Calculated properties

Formula & Case & Theory & Remark & Result \\
\hline
non-crystalline SiO$_{2}$ with 4.1 surface OH groups per square nanometer & HfI4 adsorbed on a full inhibitor layer of (dimethylamino)trimethylsilane (bound by SiMe3(NMe2) + H* → SiC3H9* + C2H7N; 2.8 per nm²), cell footprint 1.45 nm² & transition-state theory on HSE06-D3(BJ)//r2SCAN+rVV10 & not checked against measurements; one patch of a glass that a learned potential made; the slab has a lower form; with estimated vibrations & log10 of the rate constant of molecular desorption in s⁻¹ (150 °C) 11.1; log10 of the rate constant of molecular desorption in s⁻¹ (250 °C) 12.4 \\
amorphous HfO2 with 6.7 OH per nm² & tetrakis(ethylmethylamido)hafnium adsorbed on a full inhibitor layer of aniline (bound by aniline + OH* → C6H6N* + H2O; 4.2 per nm²), less one molecule per cell,, 1.19 nm² cell & transition-state theory on rev-vdW-DF2//r2SCAN+rVV10 & not checked against measurements; crowded by its periodic images; one patch of a glass that a learned potential made; with estimated vibrations & log10 of the rate constant of molecular desorption in s⁻¹ (150 °C) 12.3 \\
bare (0001) face of ruthenium & (diisopropylamino)silane adsorbed on a full inhibitor layer of butanethiol (bound by BuSH → C4H9S* + ½ H2; 5.7 per nm²), less one molecule per cell,, cell footprint 1.57 nm² & transition-state theory on rev-vdW-DF2//r2SCAN+rVV10 & not checked against measurements; with estimated vibrations & log10 of the rate constant of molecular desorption in s⁻¹ (150 °C) 12.9 \\
hydrogen-terminated silicon (110) surface with one H atom on each topmost Si & GeH4 adsorbed, cell footprint 1.25 nm² & transition-state theory on ωB97M-V//r2SCAN+rVV10 & not checked against measurements & log10 of the rate constant of molecular desorption in s⁻¹ (150 °C) 12.6; log10 of the rate constant of molecular desorption in s⁻¹ (250 °C) 12.8; log10 of the rate constant of molecular desorption in s⁻¹ (350 °C) 12.9; log10 of the rate constant of molecular desorption in s⁻¹ (450 °C) 13.0 \\
non-crystalline Al$_{2}$O$_{3}$ with 7.2 surface OH groups per square nanometer & tricarbonyl(cycloheptatriene)molybdenum adsorbed on a full inhibitor layer of aniline (bound by aniline + OH* → C6H6N* + H2O; 4.5 per nm²), cell footprint 1.11 nm² & transition-state theory on optB88-vdW//r2SCAN+rVV10 & not checked against measurements; one patch of a glass that a learned potential made; the slab has a lower form; with estimated vibrations & log10 of the rate constant of molecular desorption in s⁻¹ (150 °C) 10.5; log10 of the rate constant of molecular desorption in s⁻¹ (250 °C) 11.9; log10 of the rate constant of molecular desorption in s⁻¹ (350 °C) 12.9 \\
β-Si3N4(0001) with 6.0 OH and 6.0 NH per nm², carrying the product of Mo(CO)6 → Mo(CO)5* + CO & H2 adsorbed, cell footprint 1.50 nm² & transition-state theory on rev-vdW-DF2//r2SCAN+rVV10 & not checked against measurements; the slab has a lower form & log10 of the rate constant of molecular desorption in s⁻¹ (450 °C) 13.1 \\
bare (110) face of tungsten & bis(ethylbenzene)molybdenum adsorbed on a full inhibitor layer of ethanol (bound by EtOH → C2H5O* + ½ H2; 6.7 per nm²), cell footprint 1.48 nm² & transition-state theory on rev-vdW-DF2//r2SCAN+rVV10 & not checked against measurements; with estimated vibrations & log10 of the rate constant of molecular desorption in s⁻¹ (150 °C) 12.2 \\
bare Pt(111) & full inhibitor layer of aniline (bound by aniline → aniline*), 1.67 nm² cell, 1.8 molecules per nm² & transition-state theory on optB88-vdW//r2SCAN+rVV10 & r2SCAN+rVV10 missed its lab check on layers' densities and losses & log10 of the rate constant of molecular desorption in s⁻¹ (150 °C) 5.4; log10 of the rate constant of molecular desorption in s⁻¹ (250 °C) 8.2; log10 of the rate constant of molecular desorption in s⁻¹ (350 °C) 10.0; log10 of the rate constant of molecular desorption in s⁻¹ (450 °C) 11.3 \\
bare TiN(100) & bis(ethylcyclopentadienyl)ruthenium adsorbed on a full inhibitor layer of butanethiol (bound by BuSH → C4H9S* + ½ H2; 5.6 per nm²), 1.78 nm² cell & transition-state theory on optB88-vdW//r2SCAN+rVV10 & not checked against measurements; its electronic state is in doubt; the reference layer relaxed to a lower form; with estimated vibrations & log10 of the rate constant of molecular desorption in s⁻¹ (150 °C) 12.2 \\
bare (111) face of copper & tetrakis(dimethylamido)hafnium adsorbed on a full inhibitor layer of benzenethiol (bound by PhSH → C6H5S* + ½ H2; 5.4 per nm²), cell footprint 1.48 nm² & transition-state theory on optB88-vdW//r2SCAN+rVV10 & not checked against measurements; with estimated vibrations & log10 of the rate constant of molecular desorption in s⁻¹ (150 °C) 9.8; log10 of the rate constant of molecular desorption in s⁻¹ (250 °C) 11.6; log10 of the rate constant of molecular desorption in s⁻¹ (350 °C) 12.8 \\
bare (0001) face of cobalt & tricarbonyl(trimethylenemethane)ruthenium adsorbed on a full inhibitor layer of acetic acid (bound by AcOH → C2H3O2* + ½ H2; 6.8 per nm²), less one molecule per cell,, cell footprint 1.47 nm² & transition-state theory on optB88-vdW//r2SCAN+rVV10 & not checked against measurements; with estimated vibrations & log10 of the rate constant of molecular desorption in s⁻¹ (150 °C) 8.6; log10 of the rate constant of molecular desorption in s⁻¹ (250 °C) 10.4; log10 of the rate constant of molecular desorption in s⁻¹ (350 °C) 11.5 \\
(0001) face of 4H-SiC with a single hydrogen atom on every outermost silicon & MoO2Cl2 adsorbed, cell footprint 0.98 nm² & transition-state theory on optB88-vdW//r2SCAN+rVV10 & not checked against measurements; on the hexagonally stacked one of this polytype's two terraces & log10 of the rate constant of molecular desorption in s⁻¹ (150 °C) 12.9 \\